First-principles data

Within r²SCAN, SrLaCu2As2 [P-3m1] (on the lattice of SrLaPt2As2) is found to have an average nearest-neighbor distance of 2.746 Å and an avg. NN distance at the Cu site (3 neighbors) of 2.497 Å.